Simulation summary

| Formula | Symmetry | expt. | Functional | Remark | E_f [eV per atom] |
|---|---|---|---|---|---|
| β-cristobalite silicon dioxide | I-42d | SiO2 (phase not stated): formation enthalpy = -3.15 eV/atom (298 K, crystalline) | PBEsol | - | -2.9 |
| AgIn | P3m1 | - | PBE | - | 0.1 |
| Hf2ZrNbN4 | I-4m2 | - | PBEsol | - | -1.7 |
| ordered Mg0.5Zn0.5Se | P3m1 | - | PBEsol | - | -0.9 |
| CaAl2Ga2 | P-3m1 | - | PBEsol | - | -0.2 |
| Cd2ZnS2Se | I-4m2 | - | PBEsol | - | -0.6 |
| InAlN2 | P3m1 | - | LDA | - | -0.8 |
| TiSi2C3 | I-4m2 | - | rSCAN | doubtful: it includes the strain energy of another functional's geometry | -0.2 |
| ZrRuCoSi2 | I-4m2 | - | PBEsol | - | -0.8 |
| Al3PSb2 | P3m1 | - | PBE | - | -0.3 |
| IrCu | P4/mmm | - | r2SCAN | doubtful: it includes the strain energy of another functional's geometry | 0.3 |
| Li2F | P-3m1 | - | PW91 | - | -1.9 |
| CdIrSi3 | I4mm | - | PET-MAD-S 1.6 (machine-learned potential) | - | -0.1 |
| KLaO2 | R-3m | - | PBEsol | - | -2.7 |
| ordered Hf0.5Zr0.5C | P-6m2 | - | r2SCAN | - | -0.9 |
| half-Heusler ScPtSb | F-43m | - | PET-OMat-S (machine-learned potential) | - | -1.1 |